First-principles data

crystal, space group, case, functional, result
CuFeInO4, P2/m, element: Fe, PBEsol+U+V (U and V by linear response), maximum atomic moment m_max within PBEsol+U+V 3.75 μB
RaAg2Au4, P-1, -, r2SCAN meta-GGA, mass per unit volume 12.83 g cm⁻³; energy above the convex hull of competing phases 23 meV atom⁻¹; atomization energy per atom 3.33 eV atom⁻¹; total density of states (TDOS) at E_F 0.26 per eV per atom
YAsO4, Cmcm, -, DD-RSH-CAM with spin-orbit coupling, "calculated bandgap difference (lowest direct − fundamental, DD-RSH-CAM) 0.00 eV"
ZrRhCoTe6, Cm, -, r2SCAN+rVV10, ΔE_f -0.53 eV atom⁻¹
CoZnO2, Pna21, -, r2SCAN+U, volume 11.9 Å3/atom
Cu2PtZrO5, Pnma, -, r2SCAN meta-GGA, mass per unit volume 7.45 g cm⁻³; atomization energy per atom 5.29 eV atom⁻¹
Ni3CoSi2, P21/m, -, r2SCAN meta-GGA, magnetization M 0.00 μ_B/atom
triclinic CuNaF3, -, element: Na, r2SCAN meta-GGA, energy above the convex hull with all sodium removed 6 meV atom⁻¹
MoY2N4, Pnma, -, r2SCAN meta-GGA, ΔE_f -1.35 eV atom⁻¹
Mo3N20, I41/amd, (112) slab, r2SCAN meta-GGA, surface energy σ 0.21 J m⁻²
BiYO, I4/mmm, -, r2SCAN+rVV10, volume 22.3 Å3/atom
Fe2Co3Ca3O12, Pm, -, r2SCAN+U, mass per unit volume 4.88 g cm⁻³; energy above the convex hull of competing phases 139 meV atom⁻¹; total density of states (TDOS) at E_F 0.17 per eV per atom
Bi3SnPt4HfY3, P-43m, -, r2SCAN meta-GGA, calculated E_g 0.00 eV
VSb2, I4/mcm, -, r2SCAN meta-GGA, modulus of rigidity (G) 36 GPa; E 91 GPa
ThNI, Pnma, -, G₀W₀@r2SCAN, "calculated E_g,dir − E_g (G0W0, no excitonic effects) 0.32 eV"
Ti3Se7, P-1, -, r2SCAN+rVV10, mass per unit volume 5.22 g cm⁻³; energy above the convex hull of competing phases 102 meV atom⁻¹; atomization energy per atom 4.44 eV atom⁻¹; total density of states (TDOS) at E_F 0.46 per eV per atom
Ba5CAs2, P21, -, r2SCAN meta-GGA, mass per unit volume 4.58 g cm⁻³; energy above the convex hull of competing phases 41 meV atom⁻¹; atomization energy per atom 3.78 eV atom⁻¹
La4SbO4I, P-1, (001) slab, r2SCAN+D4, surface energy σ 0.80 J m⁻²
TiAlS3, R32, -, r2SCAN+rVV10, magnetization M 0.20 μ_B/atom
PtNi2F6, P42/mnm, -, r2SCAN+U, ΔE_f -1.81 eV atom⁻¹
Sc2GeSe4, Fd-3m, -, derived from G₀W₀@HSE06, one-shot GW bandgap correction ΔE_g on top of HSE06 0.22 eV
Co2NiZnGa2, P-3m1, -, r2SCAN meta-GGA, largest atom-resolved magnetic moment 1.05 μB; magnetization 0.00 T; magnitude of the spin polarization at the Fermi level 0.00 %; energy gain of the FM state over the most stable alternative spin configuration -46 meV per magnetic atom
Al3P3N8, P4332, -, HSE06 hybrid DFT, volume 8.5 Å3/atom
TiNbN2, R-3m, -, r2SCAN meta-GGA, magnetization M 0.00 μ_B/atom